Calculated properties

r2SCAN+rVV10 predicts that α-In2Se3-type AlInTe3 QL, atomic order Te-Al-Te-In-Te (bottom first) (the polar form is the one with its fourfold metal below, uniform polarization reversal at fixed lattice, starting with the fourfold metal below and sixfold above, s is the path length over all atoms) (remark: not checked against measurements) has an electrostatic potential jump across the slab at s = 0.36 Å, top minus bottom vacuum of -1.10 V, an electrostatic potential jump across the slab at s = 0.82 Å, top minus bottom vacuum of -0.97 V, an electrostatic potential jump across the slab at s = 1.31 Å, top minus bottom vacuum of -0.80 V, an electrostatic potential jump across the slab at s = 1.71 Å, top minus bottom vacuum of -0.61 V, an electrostatic potential jump across the slab at s = 2.19 Å, top minus bottom vacuum of -0.35 V and an electrostatic potential jump across the slab at s = 2.62 Å, top minus bottom vacuum of -0.12 V.